Simulation summary

Within RPBE//rev-vdW-DF2, the splitting of surface-bound HBr into adsorbed bromine and hydrogen atoms on Si-terminated Mo3Si(110) is found to have an activation barrier from the adsorbed reactant of 0.07 eV and an energy of the transition state relative to the gas-phase reactant of 0.16 eV.

the reaction CH2C(C)C(CH3)CO* → CHC(C)C(CH3)CO* + H* on Ru(10-15) was studied in harmonic transition-state theory on optB88-vdW//rev-vdW-DF2 (remark: the same calculation in rev-vdW-DF2 missed its lab check on barriers; the barrier may be far too high, as the path may not begin at the reactant's lowest pose), where its log10 of the forward rate constant in s⁻¹ (200 °C) equals 5.9, its log10 of the forward rate constant in s⁻¹ (300 °C) equals 7.3, its log10 of the forward rate constant in s⁻¹ (400 °C) equals 8.4 and its log10 of the backward rate constant in s⁻¹ (300 °C, per site at unit coverages) equals 6.5.

gaseous SbO(OH) (name: hydroxooxoantimony) was studied in ωB97M-V//ωB97X-D3(BJ), where its ground-state spin multiplicity equals 1.

polar orthorhombic (Pca21) ZrO2 with Sr on 3.12% of the cation sites and compensating vacancies on 1.56% of the O sites ((111) film at -1% biaxial strain, one quasi-random Zr31SrO63 cell, uniform polarization reversal through the tetragonal structure) was studied in DFT-LDA (remark: not checked against measurements), where its switching barrier equals 38.7 meV per formula unit, its energy of the reversed state relative to the start, with the dopants left in place equals 29.1 meV per formula unit and its spontaneous polarization (half the charge switched along c) equals 52.4 μC/cm².

Within RPBE//rev-vdW-DF2, the reaction Al(CH3CH(CH2)CH3)3(g) + Rh(acac)(CO)2(g) → RhAl(s) + CH3CCC(CH3)O(g) + 3 CH3C(CH2)CH3(g) + 2 CO(g) + H2(g) + H2O(g) (acac: acetylacetonate) (remark: this method missed its lab check, putting depositions too far uphill) is found to have an electronic reaction energy of 2.17 eV, a reaction free energy with each gas at 1 bar (200 °C) of -2.83 eV, a reaction free energy with each gas at 1 bar (300 °C) of -3.76 eV and a reaction free energy with each gas at 1 bar (400 °C) of -4.68 eV.

An In atom (bonded to 6 O; 2.63 Å from the defect) at interstitial H (charge +1; as a hydroxyl; nearest metals In at 2.6 Å, In at 2.6 Å, In at 2.7 Å, In at 2.8 Å and Zn at 3.5 Å) in amorphous In-Ga-Zn-O (In:Ga:Zn = 5:1:6) was studied in HSE06 on r2SCAN geometries (remark: such values missed their lab check, which had only other elements; a learned potential made the glass; includes a lasting rearrangement of the glass), where its quadrupole coupling C_Q of ¹¹⁵In equals -207 MHz.

The reaction Ru(tmm)(CO)3 → Ru(tmm)(CO)2* + CO (Ru(tmm)(CO)3 = tricarbonyl(trimethylenemethane)ruthenium) at a full inhibitor layer of aniline (bound by aniline + OH* → C6H6N* + H2O; 4.5 per nm²) on a-Al2O3 with a surface OH coverage of 7.2 per nm² (A = 1.11 nm², P = 10 Pa) was studied in transition-state theory on ωB97M-V//r2SCAN+rVV10 (remark: not checked against measurements; a surface atom is drawn up, over an unknown barrier; from a constrained structure, not a true saddle; one patch of a glass that a learned potential made; the final products' energy is unknown; the slab has a lower form; with estimated vibrations), where its log10 of the net rate per site in s⁻¹, ignoring competing reactions (150 °C) equals -71.3, its log10 of the net rate per site in s⁻¹, ignoring competing reactions (250 °C) equals -57.8 and its log10 of the net rate per site in s⁻¹, ignoring competing reactions (350 °C) equals -48.5.

An O atom (neighbours Ga at 1.85 Å (which has 3 O), In at 2.17 Å (6 O), In at 2.22 Å (6 O); 3.18 Å from the defect) at an O vacancy (charge +1; the missing O was bonded to 2 In, 1 Ga and 1 Zn; nearest metals Ga at 1.8 Å, In at 2.2 Å, In at 2.6 Å, Zn at 2.7 Å and Ga at 3.7 Å) in amorphous In-Ga-Zn oxide (In:Ga:Zn = 3:1:2) was studied in HSE06 on r2SCAN geometries (remark: a learned potential made the glass; it may ionize in a larger cell; this form is never the stable one in HSE06), where its net s spin on the atom (in its PAW sphere) equals 0.006 electrons and its net p spin on the atom (in its PAW sphere) equals 0.049 electrons.

the gas-phase reaction GeH3(NiPr2) → GeH4 + iPrN=CMe2 was studied in ωB97M-V//PBE0-D3(BJ) (remark: not checked against measurements), where its reaction enthalpy at 298 K equals 56.4 kJ/mol, its Gibbs energy of reaction at 298 K and 1 bar equals 9 kJ/mol, its Gibbs energy of reaction at 500 K and 1 bar equals -23 kJ/mol and its Gibbs energy of reaction at 700 K and 1 bar equals -55 kJ/mol.

Within r2SCAN-D4/SMD//B3LYP-D4, the cleavage of the In–O bond by aqueous OH⁻ in the InF2(H2O)-OIn(OH)2(H2O) cluster model of In2O3 (3 extra explicit H2O, [etchant] = 1 M, hydrolysis pathway) (remark: this method missed its lab check; the change with temperature is unreliable; the metal has fewer neighbors than in many solids, so may react far more easily than its film; the metal may hold too few waters; ωB97M-V's barriers on metals are below measured ones; forms with a further bridge, which can be much lower, were left out) is found to have a log10 of the Eyring rate per bond in s⁻¹ (80 °C, 1 mol/L of etchant) of 6.9.

An O atom (bonded to 4 In at 2.07 to 2.60 Å) in indium gallium oxide (amorphous, 3 In per 1 Ga) (defect-free quenched configuration #1) was studied in r2SCAN with semicore states (remark: such values missed their lab check; a learned potential made the glass), where its quadrupole coupling C_Q of ¹⁷O equals 3.98 MHz.

Within rev-vdW-DF2, the reaction Al(C2H5)* → Al* + C2H5* on Al/Sc-terminated Al3Sc(111) (remark: this method puts whole depositions too far uphill) is found to have a reaction energy (each species adsorbed separately) of 0.20 eV.

the gas-phase reaction SiH2I2 → SiHI2 + H was studied in ωB97M(2)//PBE0-D3(BJ) (remark: not checked against measurements), where its reaction enthalpy at 298 K equals 365.7 kJ/mol.

Within RPBE//rev-vdW-DF2, the bond scission of adsorbed CH2CH(CH2)O that gives CH2CHCH2* and O* on iridium (211) is found to have an activation barrier from the adsorbed reactant of 0.80 eV.

Within PBE0-D3(BJ)//ωB97X-D3(BJ), the gas-phase reaction e + TaHCl → TaH + Cl⁺ + 2e (remark: not checked against measurements; includes a large, rough spin-orbit shift; a ground state's spin is unsure) is found to have a thermochemical threshold energy at 0 K of 18.00 eV.

Within r2SCAN+rVV10, Pt 6-atom cluster supported on TiN(111) with a complete NH layer occupying the next layer of N sites (lowest-energy non-flat-lying structure) (remark: an idealized termination) is found to have a shortest Pt-Pt distance within the cluster of 2.49 Å, a shortest distance to a surface N atom of 2.15 Å, a net Bader charge on the cluster of 0.10 e, a net Hirshfeld spin moment on the cluster of 1.0 μB and an adhesion energy against the free cluster frozen in this shape (positive if bound) of 5.80 eV.